Simulation summary

optB88-vdW on rev-vdW-DF2 geometries gives an ordered monolayer of the phosphonic acid C4H11O3P (R-PO(OH)2 → RPO3* + H2, R = butyl) on clean Cu(111) single-crystal surface (grafting density 3.64 molecules/nm², 1 per simulation cell) (remark: this kind of calculation missed its lab check; such changes were mostly too negative; noisy by about 0.05 eV) a work function shift ΔΦ on coating of -0.67 eV.